Simulation summary

Pt4Si3Ge in Pm, -3% uniaxial strain along [001], other dimensions held
functional: PBEsol
lowest q = 0 optical phonon frequency ν_opt (minus sign if imaginary): 24.71 cm-1

Ag2CaGeCl6 in R3
functional: PBEsol
lowest q = 0 optical phonon frequency ν_opt (minus sign if imaginary): 38.54 cm-1
average high-frequency dielectric constant: 4.287
long-wavelength refractive index n∞ averaged over polarisation directions: 2.071
ne − no: -0.025

NaScOsH6 in F-43m
functional: PBEsol+D3(BJ)
lowest q = 0 optical phonon frequency ν_opt (minus sign if imaginary): 191.3 cm-1
average high-frequency dielectric constant: 6.516
long-wavelength refractive index n∞ averaged over polarisation directions: 2.553
ne − no: 0.000

Ni2SnSb in P-6m2
functional: PET-OMat-S (machine-learned potential)
lowest q = 0 optical phonon frequency ν_opt (minus sign if imaginary): 130.2 cm-1

ZrAgAu in I4mm, using the TiAgAu cell parameters
functional: PET-OMat-S (machine-learned potential)
lowest q = 0 optical phonon frequency ν_opt (minus sign if imaginary): 143.2 cm-1

FeCo2AlC in P4/mmm, -1% (100) biaxial strain
functional: PBEsol
lowest q = 0 optical phonon frequency ν_opt (minus sign if imaginary): 186.9 cm-1

tau-MnAl in P4/mmm
functional: MACE-MPA-0 (machine-learned potential)
lowest q = 0 optical phonon frequency ν_opt (minus sign if imaginary): 247.5 cm-1

RbKCa2P2 in P4mm, using the RbKCa2As2 cell parameters
functional: PBEsol
lowest q = 0 optical phonon frequency ν_opt (minus sign if imaginary): 41.95 cm-1

Pd2Au in I4/mmm
functional: PBEsol
lowest q = 0 optical phonon frequency ν_opt (minus sign if imaginary): 101.9 cm-1

WMoPt4 in P4/mmm, +1.6% uniaxial strain along [001]
functional: HSE06
lowest q = 0 optical phonon frequency ν_opt (minus sign if imaginary): 44.25 cm-1

PbZrP2O8 in P-3m1, using the BaZrP2O8 cell parameters
functional: HSE06
lowest q = 0 optical phonon frequency ν_opt (minus sign if imaginary): -86.46 cm-1

Cu2GeCl6 in R-3, on the lattice of Cu2SnCl6
functional: PET-OMat-S+D3(BJ) (machine-learned potential)
lowest q = 0 optical phonon frequency ν_opt (minus sign if imaginary): 58.91 cm-1

CuGaCl4 in I-4, -1% (001) biaxial strain
functional: PBEsol
lowest q = 0 optical phonon frequency ν_opt (minus sign if imaginary): 54.62 cm-1
average high-frequency dielectric constant: 3.424
long-wavelength refractive index n∞ averaged over polarisation directions: 1.850
ne − no: 0.087

SrMgPd2Zn2 in P-3m1
functional: HISS
lowest q = 0 optical phonon frequency ν_opt (minus sign if imaginary): 53.31 cm-1

Ni3AgN in Pm-3m, +3% biaxial strain in the (001) plane, other dimensions held
functional: PBEsol
lowest q = 0 optical phonon frequency ν_opt (minus sign if imaginary): 136.2 cm-1

Si4Ge3Sn in P3m1
functional: HSE06
lowest q = 0 optical phonon frequency ν_opt (minus sign if imaginary): 54.27 cm-1

AlBAs2 in P-4m2, +1.5% biaxial strain in the (001) plane, other dimensions held
functional: PBEsol
lowest q = 0 optical phonon frequency ν_opt (minus sign if imaginary): 75.51 cm-1

WPtCuZn in F-43m
functional: PBEsol
lowest q = 0 optical phonon frequency ν_opt (minus sign if imaginary): 122.4 cm-1

Al4NPAs2 in P-42m, -2% (001) biaxial strain
functional: GFN1-xTB (tight binding)
lowest q = 0 optical phonon frequency ν_opt (minus sign if imaginary): 65.92 cm-1

Ta3Nb5Pt2 in Amm2, +2.4% shear strain between [010] and [100]
functional: r2SCAN
lowest q = 0 optical phonon frequency ν_opt (minus sign if imaginary): 50.96 cm-1

RhInBr6 in C2
functional: r2SCAN+D3(BJ)
lowest q = 0 optical phonon frequency ν_opt (minus sign if imaginary): 59.32 cm-1

Cd2SnSiP4 in I-4
functional: r2SCAN
lowest q = 0 optical phonon frequency ν_opt (minus sign if imaginary): 63.94 cm-1
average high-frequency dielectric constant: 10.10
long-wavelength refractive index n∞ averaged over polarisation directions: 3.179

MgZnPb2As4 in I-4, +2.4% uniaxial strain along [100]
functional: PBEsol
lowest q = 0 optical phonon frequency ν_opt (minus sign if imaginary): 42.90 cm-1

Cd4SeTe3 in Pm, -0.5% (001) biaxial strain
functional: HSE06
lowest q = 0 optical phonon frequency ν_opt (minus sign if imaginary): 30.17 cm-1

Ca3MgCu2 in P4/mmm, +1% (100) biaxial strain
functional: PBEsol
lowest q = 0 optical phonon frequency ν_opt (minus sign if imaginary): 69.06 cm-1

ZrAgInAl in Pmmm
functional: HSE06
lowest q = 0 optical phonon frequency ν_opt (minus sign if imaginary): 85.60 cm-1

BaAl2S2Se2 in Cccm
functional: PET-OMAD-S (machine-learned potential)
lowest q = 0 optical phonon frequency ν_opt (minus sign if imaginary): 33.75 cm-1
orientation-averaged phonon thermal conductivity at 300 K: 1.897 W/(m K)
directionally averaged lattice thermal conductivity at 300 K without isotope scattering: 1.916 W/(m K)

SrPtPb3 in I4mm, at 5 GPa
functional: MACE-MPA-0 (machine-learned potential)
lowest q = 0 optical phonon frequency ν_opt (minus sign if imaginary): 23.71 cm-1

ZrSnPtS6 in P3m1, +1.5% shear strain between [1-100] and [0001]
functional: rVV10
lowest q = 0 optical phonon frequency ν_opt (minus sign if imaginary): 23.95 cm-1

Sc2InS in R-3m
functional: PBEsol
lowest q = 0 optical phonon frequency ν_opt (minus sign if imaginary): 102.3 cm-1
ab-plane electron-phonon resistivity at 300 K: 20.61 μΩ·cm
300 K lattice-scattering resistivity along c: 35.42 μΩ·cm
electron-phonon interaction constant lambda: 0.267
electron mean free path at 300 K: 7.605 nm

AuCu4 in I4/m
functional: EAM (force field)
lowest q = 0 optical phonon frequency ν_opt (minus sign if imaginary): 113.1 cm-1

Ti5Mo3 in Im-3m
functional: EAM (force field)
lowest q = 0 optical phonon frequency ν_opt (minus sign if imaginary): 97.36 cm-1